Compound, Space group, Case, Theory, Remark, Result
Fe2Co3, -, "(0001) film, t_film ≈ 8 Å, surface ∥ parent {111}_cubic, outermost Co → Mn", optB88-vdW, -, density of electronic states g(E) within roughly 0.2 eV on either side of the Fermi level 0.971 states/eV per atom; spin polarisation of the electronic states near the Fermi level -60.93 %; maximum local spin moment 4.060 μ_B
In8Se, -, "(100) film, about 11 Å thick, with Al for the outermost In", r2SCAN meta-GGA, doubtful, density of electronic states g(E) within roughly 0.2 eV on either side of the Fermi level 0.339 states/eV per atom
IrPtGe2(001) surface, P21/m, 18.6 Å thick film, BEEF-vdW, -, density of electronic states g(E) within roughly 0.2 eV on either side of the Fermi level 0.313 states/eV per atom
AuInBi(11-20) surface, P3m1, 4.7 Å thick film, WC, -, density of electronic states g(E) within roughly 0.2 eV on either side of the Fermi level 0.538 states/eV per atom
HfTiAuCu, P4mm, "(110) surface, 4.6 Å film", r2SCAN meta-GGA, doubtful, density of electronic states g(E) within roughly 0.2 eV on either side of the Fermi level 0.987 states/eV per atom
AuGa, -, "(10-10) film, about 10 Å thick", HSE06 hybrid DFT, -, density of electronic states g(E) within roughly 0.2 eV on either side of the Fermi level 0.368 states/eV per atom
La5YAg4, P4/mmm, "(110) surface, 7.9 Å film", DFT (PBEsol), -, density of electronic states g(E) within roughly 0.2 eV on either side of the Fermi level 1.361 states/eV per atom
VW2GeSi5(100) surface, Fmm2, 6.8 Å thick film, DFT (PBEsol), -, density of electronic states g(E) within roughly 0.2 eV on either side of the Fermi level 0.651 states/eV per atom; spin polarisation of the electronic states near the Fermi level -3.81 %; maximum local spin moment 1.252 μ_B